DFT results

According to r2SCAN meta-GGA, ordered Sr0.5Ca0.5Al2Po4 (P422, No. 89) has a calculated energy band gap of 1.2 eV.